DFT results

NbVB(100) slab [No. 139], slab thickness = 6.6 Å
functional: MACE-MPA-0 (machine-learned potential)
surface formation energy: 2.75 J m-2

LaCuAuGe2 [No. 119]
functional: SevenNet-0 (machine-learned potential)
formation enthalpy: -0.58 eV per atom

epsilon-Ti2N [P42/mnm], (001) surface, 6.0 Å film
functional: PET-OMat-S (machine-learned potential)
surface formation energy: 2.54 J m-2

Na2LiIrCl6 [No. 146], neutral iridium vacancy, 40-atom cell, chemical potentials of the pure elements
functional: PBEsol
formation energy E_f: 3.10 eV

HfPtPdCu [No. 119]
functional: PET-MAD-S 1.6 (machine-learned potential)
cell volume per atom: 15.2 Å3/atom

Hf4CN3(10-10) slab [No. 164], slab thickness = 10.9 Å
functional: PBEsol
electronic DOS in a window of about ±0.2 eV centered on the Fermi energy: 0.348 states/eV per atom

Zr4CuP [No. 124], sulfur incorporated on the phosphorus sublattice, on 1 of 4 sublattice sites
functional: r2SCAN
electronic DOS in a window of about ±0.4 eV centered on the Fermi energy: 0.810 states/eV per atom

Ti2MoCo [No. 123]
functional: PBEsol
net spin moment: 0.07 Bohr magnetons per atom

Cs2MnCl6(110) slab [No. 225], slab thickness = 10.7 Å
functional: WC
calculated VBM–CBM gap: 1.27 eV

AuIn4Sb [R-3m], (11-20) surface, 6.9 Å film
functional: HSE12s
calculated VBM–CBM gap: 0.00 eV

NaCd4As3(11-20) slab [No. 166], slab thickness = 11.1 Å
functional: PBEsol
surface formation energy: 0.51 J m-2

double perovskite Sr2AlTaO6 [No. 225], calcium incorporated on the strontium sublattice, on 1 of 8 sublattice sites
functional: r2SCAN
a-axis lattice constant: 7.772 Å
⟨d⟩ from the doped site to its 12 NNs: 2.729 Å
relative variation of the volume per atom: -0.558 %

Pt5S2Se3Te5 [P3m1], Bi substituting for Te (site 4 of 5), 1 in 15
functional: rVV10
substitutional energy: 0.02 eV

Sc4TiO4Se4(100) slab [No. 12], slab thickness = 6.6 Å
functional: SevenNet-0 (machine-learned potential)
surface formation energy: 0.66 J m-2

Hf2Ni3CuAl2 [P3m1], (11-20) surface, 10.2 Å film
functional: LDA
workfunction: 4.64 eV

Cd4SnS5(100) slab [No. 139], slab thickness = 7.7 Å
functional: rev-vdW-DF2
EA: 4.68 eV

Pd2Au8Ag [C2/m], (100) surface, 14.0 Å film
functional: SG4
workfunction: 4.79 eV

Zr4N3 [No. 2], oxygen incorporated on the nitrogen sublattice (site 1 of 2), on 1 of 12 sublattice sites
functional: SevenNet-l3i5 (machine-learned potential)
substitutional energy: -1.38 eV

FeNbGe2 [No. 129]
functional: HSE06
electronic DOS in a window of about ±0.2 eV centered on the Fermi energy: 0.185 states/eV per atom
near-EF spin polarization: -8.62 %
largest on-site spin moment: 3.075 μ_B

MgBePbGeP4 [No. 82]
functional: PET-OMat-S (machine-learned potential)
Hill-averaged shear modulus GH: 35.56 GPa
Young's modulus E in the Hill approximation: 89.89 GPa
elastic constant C11: 96.94 GPa
elastic constant C12: 47.87 GPa
elastic constant C13: 47.63 GPa
elastic constant C33: 91.23 GPa

MoVS3Se [P1], Sb substituting for Mo (next to 4 S and 2 Se), 1 in 4
functional: vdW-DF
remark: doubtful: it includes the strain energy of another functional's geometry
substitutional energy: 4.39 eV

MnRhTe, (110) film, about 11 Å thick (on the ordered crystal's own axes)
functional: vdW-DF2
electronic DOS in a window of about ±0.2 eV centered on the Fermi energy: 0.450 states/eV per atom
near-EF spin polarization: 88.63 %
largest on-site spin moment: 3.750 μ_B

Ni8Au [No. 139]
functional: MACE-MPA-0 (machine-learned potential)
Hill-averaged shear modulus GH: 81.91 GPa
Young's modulus E in the Hill approximation: 214.8 GPa
elastic constant C11: 315.0 GPa
elastic constant C12: 98.64 GPa
elastic constant C13: 157.9 GPa
elastic constant C33: 249.9 GPa

ScIrGa [P-62m], (10-10) surface, 6.1 Å film
functional: TASK
electronic DOS in a window of about ±0.2 eV centered on the Fermi energy: 0.543 states/eV per atom